crystal & system & functional & remark & result \\
\hline
clean (100)-oriented TiN surface & C atom (bonded to 3 H and C) of intact adsorbed acetic acid, coverage 0.86 × 10¹⁴ cm⁻² & RPBE ΔSCF on r²SCAN+rVV10 geometries & not checked against measurements; the hole is probably overscreened in this small cell; a charge-transfer final state, so the main line may lie higher & C 1s XPS chemical shift vs. C bonded to 3 H and C in AcOH vapor with the adsorbate-free substrate's work function added -2.16 eV \\
strontium-doped wurtzite ZnO (16.7% of cation sites) & stress-free, single Zn$_{40}$Sr$_8$O$_{48}$ special quasirandom structure, collective polarization reversal through the hexagonal-BN-like intermediate & LDA & not checked against measurements & ferroelectric switching barrier 137.1 meV per formula unit; relative energy of the reversed state (initial state = 0, dopants not redistributed) 6.3 meV per formula unit; spontaneous polarization P$_s$ (half the switched charge along c) 78.3 μC cm⁻² \\